the gas-phase reaction GaH2(NHMe) → GaH3 + HN=CH2
functional: transition-state theory on r2SCAN-D4//PBE0-D3(BJ)
remark: not checked against measurements; the saddle lies below the separated products
log10 of the high-pressure rate constant in s⁻¹ (200 °C): -3.4
log10 of the high-pressure rate constant in s⁻¹ (300 °C): -0.5
log10 of the high-pressure rate constant in s⁻¹ (400 °C): 1.5